Within rVV10, Sc2SSeTe in P21/m (remark: without LO-TO splitting) is found to have a top optical phonon of 314 cm-1.

YZnGa in P6_3mc (at 4 GPa) was studied in DFT (PBEsol) (remark: without LO-TO splitting), where its top optical phonon equals 235 cm-1.

Within PET-OMat-S+D3(BJ) (machine-learned potential), KBaAs in F-43m (remark: without LO-TO splitting) is found to have a top optical phonon of 130 cm-1.

CuAgAl2C2O2Cl8 in P1 (-0.75% strain applied along the [010] axis) was studied in r2SCAN+D3(BJ) (remark: without LO-TO splitting), where its top optical phonon equals 2200 cm-1.

Ta4W in R-3m (-4.5% uniaxial strain along [11-20], other dimensions held) was studied in DFT (PBEsol) (remark: without LO-TO splitting), where its top optical phonon equals 193 cm-1.

Mg2CdZnSe2S2 in C2 was studied in DFT (PBEsol) (remark: without LO-TO splitting), where its top optical phonon equals 341 cm-1.

Ge2SnS2Te in P3m1 was studied in DFT (r2SCAN) (remark: without LO-TO splitting), where its top optical phonon equals 253 cm-1.

CuAlSe2 in P4_2/m was studied in WC (remark: without LO-TO splitting), where its top optical phonon equals 427 cm-1.

RbLiO2 in P63/mmc was studied in DFT (LDA) (remark: without LO-TO splitting), where its top optical phonon equals 917 cm-1.

Within PET-OMAD-S (machine-learned potential), SrCaAg2P2 in P-3m1 (remark: without LO-TO splitting) is found to have a top optical phonon of 264 cm-1.

ordered TiSe1.25Te0.75 in P3m1 was studied in rVV10 (remark: without LO-TO splitting), where its top optical phonon equals 284 cm-1.

Within DFT (PBEsol), ordered Sn0.125Ge0.125Si0.75 in Pmm2 (at 1 GPa) (remark: without LO-TO splitting) is found to have a top optical phonon of 484 cm-1.

Nb2VZn in P4/mmm was studied in DFT (PBEsol) (remark: without LO-TO splitting), where its top optical phonon equals 268 cm-1.

Within DFT (PBEsol), MgHg2Te3 in I-4m2 (remark: without LO-TO splitting) is found to have a top optical phonon of 254 cm-1.

Within DFT (LDA), SnSTe in P6_3mc (remark: doubtful: it relaxed to a cell whose proportions differ from the given one's by over 8%; without LO-TO splitting) is found to have a top optical phonon of 259 cm-1.

HfRuNiSi2 in I-4m2 was studied in DFT (r2SCAN) (remark: without LO-TO splitting), where its top optical phonon equals 540 cm-1.

Mn2CoZn in P4mm was studied in DFT (r2SCAN) (remark: doubtful: two programs disagree under PBEsol; without LO-TO splitting), where its top optical phonon equals 255 cm-1.

InTe in R3m (biaxially strained by -4.5% in the (0001) plane, cell otherwise fixed) was studied in r2SCAN+D3(BJ) (remark: without LO-TO splitting), where its top optical phonon equals 222 cm-1.

Within PET-OMat-S (machine-learned potential), Sc3RuAg2 in P4/mmm (remark: without LO-TO splitting) is found to have a top optical phonon of 285 cm-1.

Within PET-OMat-S (machine-learned potential), Sc3In2Al2N7 in R-3m ((0001) biaxial strain, ε = +2%) (remark: without LO-TO splitting) is found to have a top optical phonon of 625 cm-1.

Within DFT (PBEsol), ordered Ge0.5Si0.5O2 in Cmmm ((001) biaxial strain, ε = -2%) (remark: without LO-TO splitting) is found to have a top optical phonon of 914 cm-1.

Hf2C in P-31m was studied in DFT (PBEsol) (remark: without LO-TO splitting), where its top optical phonon equals 577 cm-1.

Within PET-OMat-S+D3(BJ) (machine-learned potential), Sn3S2Se4 in Cm (remark: without LO-TO splitting) is found to have a top optical phonon of 294 cm-1.

Cs2SrCdCl6 in Fm-3m (-0.8% biaxial strain in the (110) plane) was studied in DFT (r2SCAN) (remark: without LO-TO splitting), where its top optical phonon equals 287 cm-1.